Calculated properties

r2SCAN+rVV10 run on Ag₂O₃ (Fdd2) finished: density = 7.16 g/cm³, cohesive energy = 3.07 eV/atom; vs measured: density 7.084 g/cm³
r2SCAN+rVV10 run on Sn2S3 (R-3m) finished: density = 4.80 g/cm³, cohesive energy = 3.68 eV/atom, states at Fermi level = 0.23 per eV per atom; vs measured: Sn2S3 (ottemannite, Pnma): density 4.806 g/cm³ (calculated from X-ray cell)
r²SCAN run on Fe₅Al₄ (I4/mmm) finished: density = 5.53 g/cm³, energy above competing phases = 71 meV/atom, cohesive energy = 4.36 eV/atom, states at Fermi level = 0.49 per eV per atom
r²SCAN run on Ta₂NbW₅Os (C2/m) finished: density = 17.69 g/cm³, energy above competing phases = 26 meV/atom, cohesive energy = 7.97 eV/atom, states at Fermi level = 0.40 per eV per atom
r2SCAN+rVV10 run on Cu₅Pb₂Sn₄ (P-3m1) finished: density = 9.01 g/cm³, cohesive energy = 3.65 eV/atom, states at Fermi level = 0.333 per eV per atom
r²SCAN run on Ta6Al7 (R-3m) finished: density = 10.14 g/cm³, energy above competing phases = 27 meV/atom, cohesive energy = 5.91 eV/atom, states at Fermi level = 0.65 per eV per atom
r²SCAN run on NdTa3O9 (Pmc21) finished: density = 7.72 g/cm³, energy above competing phases = 26 meV/atom
optB86b-vdW run on Ga₆SbIO₁₄F₂ (C2/m) finished: density = 5.99 g/cm³, energy above competing phases = 14 meV/atom